Calculated properties

1. alpha-NbPd3, -3% (110) biaxial strain: PBEsol near-Fermi-level density of states (DOS, window half-width ≈ 0.2 eV) 0.462 states/eV per atom, mean magnitude of the group velocity on the Fermi surface 4.553 10⁵ m/s, elastic strain energy 37.42 meV per atom, mean in-plane stress (negative in compression) -13.37 GPa
2. C4H5BrClN3 in P-1, triclinic: r2SCAN+D3(BJ) (remark: doubtful) direction-averaged hole mass mh (harmonic mean) 1.626 mₑ